Simulation summary

Crystal & Symmetry & System & Theory & Largest persistent d-electron local moment in the paramagnet [μB] & Largest instantaneous d-shell magnetic moment [μB] \\
\hline
MnTe$_{2}$ & Cmce & biaxially strained by -1.6% in the (001) plane & PBEsol+DMFT & 2.962 & 3.225 \\